DFT results

## MgAl2HfO6 in No. 146
HSE06 results
theoretical band gap: 7.08 eV